Calculated properties

Task: estimate the r2SCAN result for Nb6GaSn (Pm-3).
Answer: volume 17.9 Å³ per atom

Task: estimate the r2SCAN result for Sr6ZnTc2O12 (C2/m).
Answer: volume 13.9 Å³ per atom

Q: What does r2SCAN give for FeCo7Ir2 (P-1)?
A: The volume is 11.9 Å³ per atom.

Q: What does r²SCAN+rVV10 give for C10H8Br4N2Pt (Pc)?
A: The volume is 13.7 Å³ per atom.